Computed values

DFT-r2SCAN run on Ca2Pd2In (space group C2/c, monoclinic), (11-1)-oriented surface finished: workfunction = 3.27 eV